First-principles data

rev-vdW-DF2 run on BN (P-6m2), +2% biaxial strain in the (0001) plane finished: lowest optical phonon at the zone centre (negative if imaginary) = 56.16 cm⁻¹
MACE-MPA-0 (machine-learned potential) run on LiCaMg2 (P4/mmm), +1.2% biaxial strain in the (001) plane finished: lowest optical phonon at the zone centre (negative if imaginary) = 135.6 cm⁻¹
CHGNet 0.3.0 (machine-learned potential) run on Zn4S3Se (P3m1) finished: lowest optical phonon at the zone centre (negative if imaginary) = 36.61 cm⁻¹
DFT (PBEsol) run on Cs2TeI6 (No. 225) finished: lowest optical phonon at the zone centre (negative if imaginary) = 12.62 cm⁻¹, mean electronic relative permittivity = 5.938, long-wavelength refractive index (mean over directions) = 2.437, birefringence (extraordinary less ordinary index) = 0.000
GFN1-xTB (tight binding) run on zincblende CuBr, +1.6% axial strain in the [110] direction finished: lowest optical phonon at the zone centre (negative if imaginary) = 165.4 cm⁻¹
PW91 run on Na3AuO (No. 221) finished: lowest optical phonon at the zone centre (negative if imaginary) = 79.10 cm⁻¹, birefringence (extraordinary less ordinary index) = 0.000
PET-OMat-S+D3(BJ) (machine-learned potential) run on ZrTiCo2Sb2 (P-4m2) finished: lowest optical phonon at the zone centre (negative if imaginary) = 108.8 cm⁻¹
DFT (PBEsol) run on TaWC2 (P4/mmm), +2.4% biaxial strain in the (001) plane finished: lowest optical phonon at the zone centre (negative if imaginary) = 105.0 cm⁻¹
DFT (PBEsol) run on Ga4PAsSb2 (No. 156) finished: lowest optical phonon at the zone centre (negative if imaginary) = 33.95 cm⁻¹
SevenNet-0 (machine-learned potential) run on ScPb2TaO6 (Pmm2) finished: lowest optical phonon at the zone centre (negative if imaginary) = -63.17 cm⁻¹
DFT (PBE) run on HfN (No. 194), (0001)-plane biaxial strain: -3% finished: lowest optical phonon at the zone centre (negative if imaginary) = 133.0 cm⁻¹
DFT (PBE) run on Mo3Si (No. 225), with the lattice vectors of Fe3Si (remark: doubtful) finished: lowest optical phonon at the zone centre (negative if imaginary) = 336.1 cm⁻¹
SevenNet-0 (machine-learned potential) run on HfCo2PdSi4 (No. 6) finished: lowest optical phonon at the zone centre (negative if imaginary) = 77.31 cm⁻¹
DFT (PBEsol) run on MgCrO4 (No. 141) finished: lowest optical phonon at the zone centre (negative if imaginary) = 68.74 cm⁻¹, mean electronic relative permittivity = 4.191, long-wavelength refractive index (mean over directions) = 2.047
PET-OMat-S (machine-learned potential) run on BeCo3O4 (I-42m) (remark: not the ground state) finished: lowest optical phonon at the zone centre (negative if imaginary) = 168.4 cm⁻¹
CHGNet 0.3.0 (machine-learned potential) run on RuSi2 (Fm-3m) finished: lowest optical phonon at the zone centre (negative if imaginary) = -85.75 cm⁻¹